{"compound": "CdB2O2(OH)4", "space_group": "C2/c", "method": "r2SCAN", "electron density of states mass [m_e]": 0.52, "effective density of conduction states at 300 K [per cm³]": 9.3e+18, "distance to the next conduction band [eV]": 1.61, "hole mass [m_e]": 1.5, "hole density of states mass [m_e]": 2.3, "effective density of valence states at 300 K [per cm³]": 8.8e+19}
{"compound": "SrPt2Sn2", "space_group": "P4/nmm", "method": "r2SCAN", "absorption of a small sphere in water (400 to 700 nm) [μm²/μm³]": 31, "absorption of a small sphere in water (700 to 1350 nm) [μm²/μm³]": 5.0}
{"compound": "Sr2CuReN4", "space_group": "P21/m", "method": "r2SCAN", "nearest neighbours (Re–N) [Å]": 1.79, "nearest neighbours (Cu–N) [Å]": 1.94, "nearest neighbours (Sr–N) [Å]": 2.60}
{"compound": "ScPS", "space_group": "Pnma", "method": "r2SCAN", "reflectance (450 nm) [%]": 44, "reflectance (550 nm) [%]": 41, "reflectance (633 nm) [%]": 39, "reflectance (650 nm) [%]": 39}
{"compound": "Mg5Pt4Au", "space_group": "P4/mmm", "method": "r2SCAN", "plasma frequency [eV]": 6.56, "rms Fermi velocity [×10⁵ m/s]": 11.0, "resistivity times mean free path [×10⁻¹⁶ Ω m²]": 13.4, "lowest plasma frequency [eV]": 6.03, "highest plasma frequency [eV]": 7.50, "resistivity times mean free path along best axis [×10⁻¹⁶ Ω m²]": 11.2}
{"compound": "C13H10N2O8", "space_group": "P-1", "method": "r²SCAN+rVV10", "formation energy [eV/atom]": -0.54}
{"compound": "K2AgNp2Se6", "space_group": "P-1", "method": "r²SCAN+rVV10", "field gradient Vzz (K) [×10²¹ V/m²]": -1.59, "field gradient's asymmetry (K)": 0.53, "quadrupole coupling size (K) [MHz]": 2.31, "highest NQR line (K) [MHz]": 1.21, "field gradient Vzz (Ag) [×10²¹ V/m²]": -1.86, "field gradient's asymmetry (Ag)": 0.66}
{"compound": "Ti11Sb5", "space_group": "I422", "method": "r2SCAN", "absorption of a small sphere in water (400 to 700 nm) [μm²/μm³]": 16, "absorption of a small sphere in water (700 to 1350 nm) [μm²/μm³]": 5.0}
{"compound": "Sc2Ti3Si4", "space_group": "P21/c", "method": "r2SCAN", "remark": "metallic, and in good metals electrons carry most of the heat", "electronic thermal conductivity by Wiedemann Franz at 300 K [W/(m K)]": 11, "bulk over shear modulus": 1.43, "longitudinal sound speed [km/s]": 8.02, "transverse sound speed [km/s]": 4.83, "mean sound speed [km/s]": 5.34, "Debye temperature [K]": 626, "minimum lattice thermal conductivity [W/(m K)]": 1.5}
{"compound": "PbZnCoF6", "space_group": "P-31c", "method": "r²SCAN+U", "electrons per atom (filled shells, Pb 6s)": 1.9, "band centre from the valence band top (filled shells, Pb 6s) [eV]": -5.27, "electrons per atom (filled shells, Pb 6p)": 0.6, "band centre from the valence band top (filled shells, Pb 6p) [eV]": -4.45, "electrons per atom (filled shells, Zn 3d)": 10, "band centre from the valence band top (filled shells, Zn 3d) [eV]": -4.21}
{"compound": "Pb4SnPoS4", "space_group": "R3m", "method": "r²SCAN+rVV10", "electrons per atom (filled shells, Pb 6s)": 1.9, "band centre from the valence band top (filled shells, Pb 6s) [eV]": -7.72, "electrons per atom (filled shells, Pb 6p)": 1.6, "electrons per atom (filled shells, Sn 5s)": 1.9, "band centre from the valence band top (filled shells, Sn 5s) [eV]": -5.86, "electrons per atom (filled shells, Sn 5p)": 1.8}
{"compound": "AuZr4S8", "space_group": "F-43m", "method": "r2SCAN", "interband ε2 (0.5 eV)": 1.8, "interband ε2 (0.75 eV)": 0.52, "interband ε2 (1 eV)": 1.1, "interband ε2 (1.25 eV)": 1.9, "interband ε2 (1.5 eV)": 1.6, "interband ε2 (2 eV)": 4.0}
{"compound": "CaIn2O4", "space_group": "Fd-3m", "method": "r2SCAN", "gap slope with pressure [meV/GPa]": 38.5, "calculated gap slope with log volume [eV]": -5.27, "calculated least direct gap slope with log volume [eV]": -5.27, "hydrostatic bulk modulus [GPa]": 137}
{"compound": "Rb2HgZn2Br6", "space_group": "P-1", "method": "r²SCAN+rVV10", "nearest neighbours (Zn–Br) [Å]": 2.35, "nearest neighbours (Rb–Br) [Å]": 3.45, "nearest neighbours (Hg–Br) [Å]": 3.64}
{"compound": "NaTl2PuF6", "space_group": "C2/m", "method": "r2SCAN", "electron mass (at 4° from the normal to the bc plane) [m_e]": 0.34, "electron mass (at 4° from c) [m_e]": 0.75, "electron mass (along b) [m_e]": 0.77}
{"compound": "Mg2Mn3VS8", "space_group": "C2/m", "method": "r²SCAN shifted to the HSE06 gap", "calculated onset above band gap [eV]": 0.21, "onset of direct absorption at 10 per μm [eV]": 1.24, "direct absorption at 589 nm [per μm]": 22, "efficiency of an ideal solar cell 0.5 μm thick by direct absorption [%]": 21.6}